| crystal | space group | system | theory | result |
|---|---|---|---|---|
| tetragonal Ti₂O | P4₂/mnm, tetragonal | face: (0 0 1) | a learned potential, on slabs that it relaxed and DFT didn't | ⟨γ⟩_Wulff (MLIP-relaxed slabs, not DFT-relaxed) 2.15 J m⁻²; relative area of the predominant {hkl} family on the equilibrium crystal shape (ECS), from MLIP-optimized slabs without DFT reoptimization 51 %; flatness of the equilibrium crystal shape from slabs relaxed with a machine-learning potential rather than DFT 1.07; elongation of the Wulff construction from slabs optimized with a machine learning interatomic potential but not with DFT 1; Wulff shape sphericity (MLIP-relaxed slabs, no DFT relaxation) 0.95; A({001})/A_total in the Wulff construction (slabs relaxed by MLIP only, not DFT) 1 % |
| cubic Rb₄Ge₁₂Si₁₁ | Pm-3n, cubic | face: (1 0 0) | a learned potential, on slabs that it relaxed and DFT didn't | ⟨γ⟩_Wulff (MLIP-relaxed slabs, not DFT-relaxed) 0.62 J m⁻²; relative area of the predominant {hkl} family on the equilibrium crystal shape (ECS), from MLIP-optimized slabs without DFT reoptimization 53 %; flatness of the equilibrium crystal shape from slabs relaxed with a machine-learning potential rather than DFT 1; elongation of the Wulff construction from slabs optimized with a machine learning interatomic potential but not with DFT 1; Wulff shape sphericity (MLIP-relaxed slabs, no DFT relaxation) 0.98; A({100})/A_total in the Wulff construction (slabs relaxed by MLIP only, not DFT) 1 % |
| vuorelainenite (MnV₂O₄) | - | - | a learned potential, on slabs that it relaxed and DFT didn't | ⟨γ⟩_Wulff (MLIP-relaxed slabs, not DFT-relaxed) 1.70 J m⁻²; relative area of the predominant {hkl} family on the equilibrium crystal shape (ECS), from MLIP-optimized slabs without DFT reoptimization 71 %; flatness of the equilibrium crystal shape from slabs relaxed with a machine-learning potential rather than DFT 1; elongation of the Wulff construction from slabs optimized with a machine learning interatomic potential but not with DFT 1; Wulff shape sphericity (MLIP-relaxed slabs, no DFT relaxation) 0.96 |
| orthorhombic ZrSn₂Se₄ | Pnma, orthorhombic | - | a learned potential, on slabs that it relaxed and DFT didn't | ⟨γ⟩_Wulff (MLIP-relaxed slabs, not DFT-relaxed) 0.42 J m⁻²; relative area of the predominant {hkl} family on the equilibrium crystal shape (ECS), from MLIP-optimized slabs without DFT reoptimization 41 %; flatness of the equilibrium crystal shape from slabs relaxed with a machine-learning potential rather than DFT 1.05; elongation of the Wulff construction from slabs optimized with a machine learning interatomic potential but not with DFT 1.62; Wulff shape sphericity (MLIP-relaxed slabs, no DFT relaxation) 0.88 |
| Zr2Ti3N6 | C2/m | - | a learned potential, on slabs that it relaxed and DFT didn't | ⟨γ⟩_Wulff (MLIP-relaxed slabs, not DFT-relaxed) 1.58 J m⁻²; relative area of the predominant {hkl} family on the equilibrium crystal shape (ECS), from MLIP-optimized slabs without DFT reoptimization 47 %; flatness of the equilibrium crystal shape from slabs relaxed with a machine-learning potential rather than DFT 1.07; elongation of the Wulff construction from slabs optimized with a machine learning interatomic potential but not with DFT 1.02; Wulff shape sphericity (MLIP-relaxed slabs, no DFT relaxation) 0.83 |
| ZnGa2GeAs4 | P-42c | - | a learned potential, on slabs that it relaxed and DFT didn't | ⟨γ⟩_Wulff (MLIP-relaxed slabs, not DFT-relaxed) 0.92 J m⁻²; relative area of the predominant {hkl} family on the equilibrium crystal shape (ECS), from MLIP-optimized slabs without DFT reoptimization 51 %; flatness of the equilibrium crystal shape from slabs relaxed with a machine-learning potential rather than DFT 1; elongation of the Wulff construction from slabs optimized with a machine learning interatomic potential but not with DFT 1.11; Wulff shape sphericity (MLIP-relaxed slabs, no DFT relaxation) 0.95 |
| Ti14Ge3N12 | P-6m2 | - | a learned potential, on slabs that it relaxed and DFT didn't | ⟨γ⟩_Wulff (MLIP-relaxed slabs, not DFT-relaxed) 1.98 J m⁻²; relative area of the predominant {hkl} family on the equilibrium crystal shape (ECS), from MLIP-optimized slabs without DFT reoptimization 41 %; flatness of the equilibrium crystal shape from slabs relaxed with a machine-learning potential rather than DFT 1.8; elongation of the Wulff construction from slabs optimized with a machine learning interatomic potential but not with DFT 1; Wulff shape sphericity (MLIP-relaxed slabs, no DFT relaxation) 0.88 |
| tetragonal MoFe₄Sb₄ | I4/m, tetragonal | - | a learned potential, on slabs that it relaxed and DFT didn't | ⟨γ⟩_Wulff (MLIP-relaxed slabs, not DFT-relaxed) 0.82 J m⁻²; relative area of the predominant {hkl} family on the equilibrium crystal shape (ECS), from MLIP-optimized slabs without DFT reoptimization 66 %; flatness of the equilibrium crystal shape from slabs relaxed with a machine-learning potential rather than DFT 1; elongation of the Wulff construction from slabs optimized with a machine learning interatomic potential but not with DFT 1.83; Wulff shape sphericity (MLIP-relaxed slabs, no DFT relaxation) 0.84 |
| Mg3V4Ru8Ge | Pm-3m | - | a learned potential, on slabs that it relaxed and DFT didn't | ⟨γ⟩_Wulff (MLIP-relaxed slabs, not DFT-relaxed) 2.78 J m⁻²; relative area of the predominant {hkl} family on the equilibrium crystal shape (ECS), from MLIP-optimized slabs without DFT reoptimization 62 %; flatness of the equilibrium crystal shape from slabs relaxed with a machine-learning potential rather than DFT 1; elongation of the Wulff construction from slabs optimized with a machine learning interatomic potential but not with DFT 1; Wulff shape sphericity (MLIP-relaxed slabs, no DFT relaxation) 0.96 |
| A15 Ta₃Sn | - | - | a learned potential, on slabs that it relaxed and DFT didn't | ⟨γ⟩_Wulff (MLIP-relaxed slabs, not DFT-relaxed) 2.37 J m⁻²; relative area of the predominant {hkl} family on the equilibrium crystal shape (ECS), from MLIP-optimized slabs without DFT reoptimization 81 %; flatness of the equilibrium crystal shape from slabs relaxed with a machine-learning potential rather than DFT 1; elongation of the Wulff construction from slabs optimized with a machine learning interatomic potential but not with DFT 1; Wulff shape sphericity (MLIP-relaxed slabs, no DFT relaxation) 0.97 |
| orthorhombic VNiB | Pnma, orthorhombic | - | a learned potential, on slabs that it relaxed and DFT didn't | ⟨γ⟩_Wulff (MLIP-relaxed slabs, not DFT-relaxed) 3.47 J m⁻²; relative area of the predominant {hkl} family on the equilibrium crystal shape (ECS), from MLIP-optimized slabs without DFT reoptimization 29 %; flatness of the equilibrium crystal shape from slabs relaxed with a machine-learning potential rather than DFT 1.01; elongation of the Wulff construction from slabs optimized with a machine learning interatomic potential but not with DFT 1.02; Wulff shape sphericity (MLIP-relaxed slabs, no DFT relaxation) 0.96 |
| A-site-ordered perovskite CaCu₃Ti₄O₁₂ | - | - | a learned potential, on slabs that it relaxed and DFT didn't | ⟨γ⟩_Wulff (MLIP-relaxed slabs, not DFT-relaxed) 1.53 J m⁻²; relative area of the predominant {hkl} family on the equilibrium crystal shape (ECS), from MLIP-optimized slabs without DFT reoptimization 60 %; flatness of the equilibrium crystal shape from slabs relaxed with a machine-learning potential rather than DFT 1; elongation of the Wulff construction from slabs optimized with a machine learning interatomic potential but not with DFT 1; Wulff shape sphericity (MLIP-relaxed slabs, no DFT relaxation) 0.96 |
| rhombohedral Mg₃Be₄P₄H₂ | R-3m, rhombohedral | - | a learned potential, on slabs that it relaxed and DFT didn't | ⟨γ⟩_Wulff (MLIP-relaxed slabs, not DFT-relaxed) 0.68 J m⁻²; relative area of the predominant {hkl} family on the equilibrium crystal shape (ECS), from MLIP-optimized slabs without DFT reoptimization 69 %; flatness of the equilibrium crystal shape from slabs relaxed with a machine-learning potential rather than DFT 1.15; elongation of the Wulff construction from slabs optimized with a machine learning interatomic potential but not with DFT 1; Wulff shape sphericity (MLIP-relaxed slabs, no DFT relaxation) 0.87 |
| trigonal LiHgSn₂P₂ | P-3m1, trigonal | face: (0 0 1) | a learned potential, on slabs that it relaxed and DFT didn't | ⟨γ⟩_Wulff (MLIP-relaxed slabs, not DFT-relaxed) 0.67 J m⁻²; relative area of the predominant {hkl} family on the equilibrium crystal shape (ECS), from MLIP-optimized slabs without DFT reoptimization 33 %; flatness of the equilibrium crystal shape from slabs relaxed with a machine-learning potential rather than DFT 1.28; elongation of the Wulff construction from slabs optimized with a machine learning interatomic potential but not with DFT 1; Wulff shape sphericity (MLIP-relaxed slabs, no DFT relaxation) 0.95; A({001})/A_total in the Wulff construction (slabs relaxed by MLIP only, not DFT) 16 % |
| trigonal Li₂Ir | P-3m1, trigonal | face: (0 0 1) | a learned potential, on slabs that it relaxed and DFT didn't | ⟨γ⟩_Wulff (MLIP-relaxed slabs, not DFT-relaxed) 1.08 J m⁻²; relative area of the predominant {hkl} family on the equilibrium crystal shape (ECS), from MLIP-optimized slabs without DFT reoptimization 31 %; flatness of the equilibrium crystal shape from slabs relaxed with a machine-learning potential rather than DFT 1.28; elongation of the Wulff construction from slabs optimized with a machine learning interatomic potential but not with DFT 1; Wulff shape sphericity (MLIP-relaxed slabs, no DFT relaxation) 0.95; A({001})/A_total in the Wulff construction (slabs relaxed by MLIP only, not DFT) 18 % |
| tetragonal Mn₂Ni₃Bi₄ | P4₂/m, tetragonal | - | a learned potential, on slabs that it relaxed and DFT didn't | ⟨γ⟩_Wulff (MLIP-relaxed slabs, not DFT-relaxed) 0.56 J m⁻²; relative area of the predominant {hkl} family on the equilibrium crystal shape (ECS), from MLIP-optimized slabs without DFT reoptimization 64 %; flatness of the equilibrium crystal shape from slabs relaxed with a machine-learning potential rather than DFT 1; elongation of the Wulff construction from slabs optimized with a machine learning interatomic potential but not with DFT 1.91; Wulff shape sphericity (MLIP-relaxed slabs, no DFT relaxation) 0.84 |
| bcc Fe | Im-3m | - | a learned potential, on slabs that it relaxed and DFT didn't | ⟨γ⟩_Wulff (MLIP-relaxed slabs, not DFT-relaxed) 2.81 J m⁻²; relative area of the predominant {hkl} family on the equilibrium crystal shape (ECS), from MLIP-optimized slabs without DFT reoptimization 35 %; flatness of the equilibrium crystal shape from slabs relaxed with a machine-learning potential rather than DFT 1; elongation of the Wulff construction from slabs optimized with a machine learning interatomic potential but not with DFT 1; Wulff shape sphericity (MLIP-relaxed slabs, no DFT relaxation) 0.98 |
| NaSn2As2 | R-3m | face: (0 0 1) | a learned potential, on slabs that it relaxed and DFT didn't | ⟨γ⟩_Wulff (MLIP-relaxed slabs, not DFT-relaxed) 0.63 J m⁻²; relative area of the predominant {hkl} family on the equilibrium crystal shape (ECS), from MLIP-optimized slabs without DFT reoptimization 30 %; flatness of the equilibrium crystal shape from slabs relaxed with a machine-learning potential rather than DFT 1.09; elongation of the Wulff construction from slabs optimized with a machine learning interatomic potential but not with DFT 1; Wulff shape sphericity (MLIP-relaxed slabs, no DFT relaxation) 0.95; A({001})/A_total in the Wulff construction (slabs relaxed by MLIP only, not DFT) 13 % |
| tetragonal Cu₄Be₃Sn | P4/nmm, tetragonal | - | a learned potential, on slabs that it relaxed and DFT didn't | ⟨γ⟩_Wulff (MLIP-relaxed slabs, not DFT-relaxed) 1.14 J m⁻²; relative area of the predominant {hkl} family on the equilibrium crystal shape (ECS), from MLIP-optimized slabs without DFT reoptimization 49 %; flatness of the equilibrium crystal shape from slabs relaxed with a machine-learning potential rather than DFT 2.15; elongation of the Wulff construction from slabs optimized with a machine learning interatomic potential but not with DFT 1; Wulff shape sphericity (MLIP-relaxed slabs, no DFT relaxation) 0.83 |
| cubic NaZn₃InTe₅ | P2₁3, cubic | - | a learned potential, on slabs that it relaxed and DFT didn't | ⟨γ⟩_Wulff (MLIP-relaxed slabs, not DFT-relaxed) 0.32 J m⁻²; relative area of the predominant {hkl} family on the equilibrium crystal shape (ECS), from MLIP-optimized slabs without DFT reoptimization 100 %; flatness of the equilibrium crystal shape from slabs relaxed with a machine-learning potential rather than DFT 1; elongation of the Wulff construction from slabs optimized with a machine learning interatomic potential but not with DFT 1; Wulff shape sphericity (MLIP-relaxed slabs, no DFT relaxation) 0.90 |
| CrB-type YSi | Cmcm, orthorhombic | - | a learned potential, on slabs that it relaxed and DFT didn't | ⟨γ⟩_Wulff (MLIP-relaxed slabs, not DFT-relaxed) 1.40 J m⁻²; relative area of the predominant {hkl} family on the equilibrium crystal shape (ECS), from MLIP-optimized slabs without DFT reoptimization 55 %; flatness of the equilibrium crystal shape from slabs relaxed with a machine-learning potential rather than DFT 1.06; elongation of the Wulff construction from slabs optimized with a machine learning interatomic potential but not with DFT 1.11; Wulff shape sphericity (MLIP-relaxed slabs, no DFT relaxation) 0.92 |
| tetragonal PrZnAsO | P4/nmm, tetragonal | - | a learned potential, on slabs that it relaxed and DFT didn't | ⟨γ⟩_Wulff (MLIP-relaxed slabs, not DFT-relaxed) 0.88 J m⁻²; relative area of the predominant {hkl} family on the equilibrium crystal shape (ECS), from MLIP-optimized slabs without DFT reoptimization 97 %; flatness of the equilibrium crystal shape from slabs relaxed with a machine-learning potential rather than DFT 1.25; elongation of the Wulff construction from slabs optimized with a machine learning interatomic potential but not with DFT 1; Wulff shape sphericity (MLIP-relaxed slabs, no DFT relaxation) 0.85 |
| orthorhombic LaTi₃Bi₄ | Fmmm, orthorhombic | - | a learned potential, on slabs that it relaxed and DFT didn't | ⟨γ⟩_Wulff (MLIP-relaxed slabs, not DFT-relaxed) 0.87 J m⁻²; relative area of the predominant {hkl} family on the equilibrium crystal shape (ECS), from MLIP-optimized slabs without DFT reoptimization 41 %; flatness of the equilibrium crystal shape from slabs relaxed with a machine-learning potential rather than DFT 1.72; elongation of the Wulff construction from slabs optimized with a machine learning interatomic potential but not with DFT 1.03; Wulff shape sphericity (MLIP-relaxed slabs, no DFT relaxation) 0.88 |
| DyGaO3 | Fddd | - | a learned potential, on slabs that it relaxed and DFT didn't | ⟨γ⟩_Wulff (MLIP-relaxed slabs, not DFT-relaxed) 1.58 J m⁻²; relative area of the predominant {hkl} family on the equilibrium crystal shape (ECS), from MLIP-optimized slabs without DFT reoptimization 16 %; flatness of the equilibrium crystal shape from slabs relaxed with a machine-learning potential rather than DFT 1.09; elongation of the Wulff construction from slabs optimized with a machine learning interatomic potential but not with DFT 1.01; Wulff shape sphericity (MLIP-relaxed slabs, no DFT relaxation) 0.97 |